First-principles data

## ullmannite-type IrSbS
PET-OMAD-S (machine-learned potential) results
remark: without LO-TO splitting
top zone-centre optical mode: 356 1/cm